Simulation summary

half-Heusler MgAuSn [F-43m], +2.4% uniaxial strain along [110] by PW91 => density of electronic states g(E) within roughly 0.2 eV on either side of the Fermi level 0.346 states/eV per atom, ⟨v$_{F}$⟩ 9.707 10⁵ m/s
CuTi [Cmcm], on the lattice of CuZr by PBEsol => density of electronic states g(E) within roughly 0.2 eV on either side of the Fermi level 1.634 states/eV per atom
ZrTiSi$_{2}$ [Pmmm] by PBE => density of electronic states g(E) within roughly 0.2 eV on either side of the Fermi level 0.515 states/eV per atom, ⟨v$_{F}$⟩ 4.508 10⁵ m/s
CuGaO$_{2}$ [R3m] by r²SCAN => density of electronic states g(E) within roughly 0.2 eV on either side of the Fermi level 0.337 states/eV per atom
CoPbH3 [Cmcm], at 2 GPa by vdW-DF => density of electronic states g(E) within roughly 0.2 eV on either side of the Fermi level 0.437 states/eV per atom
GeSn$_{7}$ [P-43m], -0.8% uniaxial strain along [110] by PBEsol => density of electronic states g(E) within roughly 0.2 eV on either side of the Fermi level 0.076 states/eV per atom, energy relative to the unstrained structure 0.465 meV/atom, uniaxial tensile stress (negative in compression) -0.482 GPa
Li$_{2}$NaGa$_{2}$ [I4/mmm], on the lattice of Li2SrGa2 by SCAN => density of electronic states g(E) within roughly 0.2 eV on either side of the Fermi level 0.413 states/eV per atom
AuCuSn$_{2}$ [Pnnm], -1.5% biaxial strain in the (100) plane by PBE => density of electronic states g(E) within roughly 0.2 eV on either side of the Fermi level 0.332 states/eV per atom, energy relative to the unstrained structure 4.445 meV/atom, ⟨σ$_{∥}$⟩ (tension positive) -2.127 GPa
Si2CGe [P-4m2], +2% biaxial strain in the (001) plane, other dimensions held by LDA => density of electronic states g(E) within roughly 0.2 eV on either side of the Fermi level 0.166 states/eV per atom, energy relative to the unstrained structure 9.703 meV/atom, ⟨σ$_{∥}$⟩ (tension positive) 4.967 GPa
LiMg$_{2}$Pt [Fm-3m], +2% biaxial strain in the (111) plane, other dimensions held by TPSS => density of electronic states g(E) within roughly 0.2 eV on either side of the Fermi level 0.374 states/eV per atom, ⟨v$_{F}$⟩ 8.131 10⁵ m/s
LuYNi4Si4 [C2/m], -1.5% biaxial strain in the (001) plane by WC => density of electronic states g(E) within roughly 0.2 eV on either side of the Fermi level 0.584 states/eV per atom
Pb$_{2}$Ga$_{2}$Te$_{5}$ [Cm] by PBEsol => density of electronic states g(E) within roughly 0.2 eV on either side of the Fermi level 0.175 states/eV per atom
Zr$_{2}$NbV$_{2}$Re [C2/m], +3% biaxial strain in the (010) plane, other dimensions held by PBEsol => density of electronic states g(E) within roughly 0.2 eV on either side of the Fermi level 1.247 states/eV per atom, energy relative to the unstrained structure 36.33 meV/atom, ⟨σ$_{∥}$⟩ (tension positive) 10.79 GPa
ReSSe, sheet by PBE => density of electronic states g(E) within roughly 0.2 eV on either side of the Fermi level 0.555 states/eV per atom
Ti$_{2}$CoCu [Pm], on the lattice of Zr2CoCu by PBEsol => density of electronic states g(E) within roughly 0.2 eV on either side of the Fermi level 1.109 states/eV per atom, ⟨v$_{F}$⟩ 1.798 10⁵ m/s
VOs$_{2}$Al [Fm-3m] by PBE => density of electronic states g(E) within roughly 0.2 eV on either side of the Fermi level 0.259 states/eV per atom, ⟨v$_{F}$⟩ 3.742 10⁵ m/s
VSn2S6, sheet by PBEsol (remark: doubtful) => density of electronic states g(E) within roughly 0.2 eV on either side of the Fermi level 0.426 states/eV per atom
RuPd$_{2}$NiSi$_{4}$ [Pm], +2.4% uniaxial strain along [100] by LDA (VWN) => density of electronic states g(E) within roughly 0.2 eV on either side of the Fermi level 0.234 states/eV per atom
Li$_{2}$RhIn [F-43m] by LDA => density of electronic states g(E) within roughly 0.2 eV on either side of the Fermi level 0.354 states/eV per atom, ⟨v$_{F}$⟩ 7.566 10⁵ m/s
Ti$_{2}$V$_{2}$Si$_{3}$Ge [Pm], -2% uniaxial strain along [010] by PBE => density of electronic states g(E) within roughly 0.2 eV on either side of the Fermi level 0.703 states/eV per atom, energy relative to the unstrained structure 3.085 meV/atom, uniaxial tensile stress (negative in compression) -3.425 GPa
SrNbO$_{3}$ [Imma] by PBE => density of electronic states g(E) within roughly 0.2 eV on either side of the Fermi level 0.263 states/eV per atom
SrPb$_{3}$ [Pm-3m], -1% biaxial strain in the (001) plane by r²SCAN (remark: doubtful) => density of electronic states g(E) within roughly 0.2 eV on either side of the Fermi level 0.456 states/eV per atom, ⟨v$_{F}$⟩ 4.742 10⁵ m/s, energy relative to the unstrained structure 0.774 meV/atom
face-centered tetragonal In by r²SCAN => density of electronic states g(E) within roughly 0.2 eV on either side of the Fermi level 0.439 states/eV per atom, ⟨v$_{F}$⟩ 15.87 10⁵ m/s, elastic stiffness coefficient c$_{11}$ 47.25 GPa, elastic stiffness coefficient c$_{12}$ 42.38 GPa, elastic stiffness coefficient c$_{13}$ 39.18 GPa, elastic stiffness coefficient c$_{33}$ 46.07 GPa [observed: C11 = 44.5 GPa (single crystal, 293 K), C12 = 40.06 GPa (bct, single crystal, 300 K), C13 = 41 GPa (tetragonal, In type), C33 = 45.15 GPa (tetragonal, single crystal, 300 K, adiabatic)]
AlCu [P-6m2], +2.4% biaxial strain in the (0001) plane, other dimensions held by vdW-DF2 => density of electronic states g(E) within roughly 0.2 eV on either side of the Fermi level 0.302 states/eV per atom, energy relative to the unstrained structure 7.955 meV/atom, ⟨σ$_{∥}$⟩ (tension positive) 3.544 GPa
HgLi4GeO4 [C2/m], at 12 GPa by PBE+D3(BJ) (remark: doubtful) => density of electronic states g(E) within roughly 0.2 eV on either side of the Fermi level 0.129 states/eV per atom
Ni$_{3}$Cd$_{3}$S$_{4}$ [Pm] by LDA (remark: doubtful) => density of electronic states g(E) within roughly 0.2 eV on either side of the Fermi level 0.310 states/eV per atom
AgCuPdSn [R3m], at 12 GPa by PBEsol => density of electronic states g(E) within roughly 0.2 eV on either side of the Fermi level 0.309 states/eV per atom
Ta$_{2}$MoC$_{3}$ [I4/mmm], -3% uniaxial strain along [100] by PBE => density of electronic states g(E) within roughly 0.2 eV on either side of the Fermi level 0.381 states/eV per atom, energy relative to the unstrained structure 15.51 meV/atom, uniaxial tensile stress (negative in compression) -15.13 GPa
TiWO5 [Amm2], +3% uniaxial strain along [001] by r²SCAN => density of electronic states g(E) within roughly 0.2 eV on either side of the Fermi level 0.051 states/eV per atom, energy relative to the unstrained structure 7.194 meV/atom, uniaxial tensile stress (negative in compression) 5.619 GPa
NbMo [R-3m], on the lattice of WMo by PBEsol => density of electronic states g(E) within roughly 0.2 eV on either side of the Fermi level 0.958 states/eV per atom
rock-salt SnSb by r²SCAN => density of electronic states g(E) within roughly 0.2 eV on either side of the Fermi level 0.401 states/eV per atom, ⟨v$_{F}$⟩ 14.10 10⁵ m/s, polycrystalline shear modulus in the Voigt-Reuss-Hill approximation 30.49 GPa, polycrystalline Young's modulus (Hill) 77.70 GPa, elastic stiffness coefficient c$_{11}$ 128.5 GPa, elastic stiffness coefficient c$_{12}$ 21.82 GPa
L11 CuPt [R-3m] by PBE => density of electronic states g(E) within roughly 0.2 eV on either side of the Fermi level 0.433 states/eV per atom, ⟨v$_{F}$⟩ 7.279 10⁵ m/s